SnICl (Pnma, orthorhombic) by r2SCAN+rVV10 → K/G 1.50, P-wave velocity VP 2.49 km s⁻¹, shear sound velocity 1.48 km s⁻¹, mean sound velocity vm 1.64 km s⁻¹, θ_Debye 154 K, minimum lattice contribution to the thermal conductivity 0.30 W/(m K)
BaSc2Bi2S (barium scandium bismuth sulfide) (P4/mmm, tetragonal) by r2SCAN+rVV10 (remark: metallic, and in good metals electrons carry most of the heat) → K/G 1.80, P-wave velocity VP 3.67 km s⁻¹, shear sound velocity 2.07 km s⁻¹, mean sound velocity vm 2.31 km s⁻¹, θ_Debye 224 K, minimum lattice contribution to the thermal conductivity 0.46 W/(m K)